Simulation summary

Rh3Pt4 (space group Immm), at 2 GPa
functional: PBEsol
volume: 14.3 Å³/atom

Ru6CuRhAl16 (space group C2/m), +2% biaxial strain in the (001) plane
functional: r2SCAN
volume: 14.1 Å³/atom